With r2SCAN, we obtain for RuAl5 (P2/m) a mean distance between the ruthenium site and the 12 closest atoms of 2.727 angstrom.